orthorhombic WGe2 (tungsten digermanide) in Cmcm; GGA-PBEsol; density of electronic states g(E) within roughly 0.4 eV on either side of the Fermi level 0.394 states/eV per atom
orthorhombic ordered Ta0.75Nb0.25Pd2 in Immm; MS-B86bl; density of electronic states g(E) within roughly 0.4 eV on either side of the Fermi level 0.513 states/eV per atom
Mg4As2N in Fmmm; GGA-PBEsol; density of electronic states g(E) within roughly 0.4 eV on either side of the Fermi level 0.474 states/eV per atom
La2Ni4AgP3 in P-4m2, neutral La-on-Ni antisite (site 1 of 3), 30-atom cell; r2SCAN+rVV10; density of electronic states g(E) within roughly 0.4 eV on either side of the Fermi level 0.440 states/eV per atom
delafossite PdCoO2 in R-3m, Ca substituting for Pd, 1 in 7; HSE; density of electronic states g(E) within roughly 0.4 eV on either side of the Fermi level 0.102 states/eV per atom
monoclinic Mn2V3O8 in C2/m, Fe-for-Mn substitution, site fraction 1/4; r²SCAN; density of electronic states g(E) within roughly 0.4 eV on either side of the Fermi level 0.376 states/eV per atom; spin polarization P close to the Fermi level 65.43 %; total magnetic moment per cell 25.64 Bohr magnetons; maximum local spin moment 4.219 Bohr magnetons
tetragonal Fe2ZnAl in I4/mmm; vdW-DF; density of electronic states g(E) within roughly 0.4 eV on either side of the Fermi level 0.709 states/eV per atom; spin polarization P close to the Fermi level -56.37 %; maximum local spin moment 2.121 Bohr magnetons
Ba2Au4AgGa3 in P-4m2, Ge substituting for Ga (4-fold site), 1 in 12; HSE; density of electronic states g(E) within roughly 0.4 eV on either side of the Fermi level 0.414 states/eV per atom
tetragonal La2Pd2Pb in P4/mbm; r2SCAN+SOC; density of electronic states g(E) within roughly 0.4 eV on either side of the Fermi level 0.557 states/eV per atom
tetragonal Ru2CoAl3 in I4/mmm, Fe-for-Co substitution, Fe doping level: 12.5%; mBEEF (remark: doubtful); density of electronic states g(E) within roughly 0.4 eV on either side of the Fermi level 0.452 states/eV per atom; spin polarization P close to the Fermi level -4.93 %; total magnetic moment per cell 3.619 Bohr magnetons; maximum local spin moment 2.710 Bohr magnetons
hexagonal Zr2S in P63/mmc, neutral Zr vacancy defect, supercell size: 24 atoms; GFN1-xTB (tight binding); density of electronic states g(E) within roughly 0.4 eV on either side of the Fermi level 4.010 states/eV per atom
AlB2-type hafnium diboride; HSEsol; density of electronic states g(E) within roughly 0.4 eV on either side of the Fermi level 0.076 states/eV per atom
Pt4NiCu11 in Fmmm, neutral Pt-on-Cu antisite (site 5 of 5), 32-atom cell; GGA-PBEsol; density of electronic states g(E) within roughly 0.4 eV on either side of the Fermi level 0.722 states/eV per atom
rhombohedral ZnB2CrO6 in R-3; r²SCAN; density of electronic states g(E) within roughly 0.4 eV on either side of the Fermi level 0.195 states/eV per atom; spin polarization P close to the Fermi level 99.17 %; maximum local spin moment 1.891 Bohr magnetons
hexagonal HfMn6Ge6 in P6/mmm, neutral Ge vacancy defect (site 3 of 3), supercell size: 39 atoms; GGA-PBEsol; density of electronic states g(E) within roughly 0.4 eV on either side of the Fermi level 0.638 states/eV per atom; spin polarization P close to the Fermi level 11.49 %; total magnetic moment per cell 33.45 Bohr magnetons; maximum local spin moment 2.106 Bohr magnetons
cubic V6AlSn in Pm-3; DFT-LDA; density of electronic states g(E) within roughly 0.4 eV on either side of the Fermi level 1.440 states/eV per atom
Ta3CN2 in P-6m2, Si substituting for C, 25% Si; HSE; density of electronic states g(E) within roughly 0.4 eV on either side of the Fermi level 0.250 states/eV per atom
cubic RuPdGaAl in F-43m, Si-for-Ga substitution, site fraction 1/8; HSE; density of electronic states g(E) within roughly 0.4 eV on either side of the Fermi level 0.321 states/eV per atom
Mn2Co5Ni in Cmmm, Fe substituting for Mn, 1 in 8; MS1; density of electronic states g(E) within roughly 0.4 eV on either side of the Fermi level 0.893 states/eV per atom; spin polarization P close to the Fermi level -6.39 %; total magnetic moment per cell 58.28 Bohr magnetons; maximum local spin moment 3.030 Bohr magnetons
Ca2Pt3PdAl4 in P-4m2, Au substituting for Pt (4-fold site), 1 in 12; r2SCAN+SOC; density of electronic states g(E) within roughly 0.4 eV on either side of the Fermi level 0.455 states/eV per atom
cubic ordered Ba0.5Sr0.5Al2 in F-43m, neutral Ba vacancy defect, supercell size: 24 atoms; GGA-PBEsol; density of electronic states g(E) within roughly 0.4 eV on either side of the Fermi level 0.539 states/eV per atom
rhombohedral Sc8C3O in R-3m, Zr-for-Sc substitution (next to 3 C), site fraction 1/16; HISS; density of electronic states g(E) within roughly 0.4 eV on either side of the Fermi level 0.452 states/eV per atom
cubic VZn7 in Fm-3m, neutral Zn-on-vanadium antisite, supercell size: 32 atoms; HSE; density of electronic states g(E) within roughly 0.4 eV on either side of the Fermi level 0.277 states/eV per atom; spin polarization P close to the Fermi level -17.56 %; maximum local spin moment 2.557 Bohr magnetons
monoclinic Hf4SiC2 in P21/m; MS-B86bl; density of electronic states g(E) within roughly 0.4 eV on either side of the Fermi level 0.390 states/eV per atom